tetragonal Sn$_2$ZnBeAs$_4$ (I$\bar{4}$, No. 82) by PET-MAD-S 1.6 (machine-learned potential) -> elastic constant C44 49.03 GPa, Poisson's ratio (Hill average) 0.243, longitudinal speed of sound in a polycrystal 4.549 km/s, transverse speed of sound in a polycrystal 2.649 km/s, elastic Debye temperature 304.3 K
tetragonal Rh$_2$CrAg (P4/mmm, No. 123) by PET-OMat-S (machine-learned potential) -> elastic constant C44 78.63 GPa, Poisson's ratio (Hill average) 0.317, longitudinal speed of sound in a polycrystal 4.967 km/s, transverse speed of sound in a polycrystal 2.569 km/s, elastic Debye temperature 352.2 K
tetragonal ZnRh$_6$Ir (P4/mmm, No. 123) by hybrid DFT (HSE06) -> elastic constant C44 176.0 GPa, Poisson's ratio (Hill average) 0.264, longitudinal speed of sound in a polycrystal 5.939 km/s, transverse speed of sound in a polycrystal 3.363 km/s, elastic Debye temperature 466.7 K
CsCl-type YAl by optB88-vdW -> elastic constant C44 60.93 GPa, Poisson's ratio (Hill average) 0.282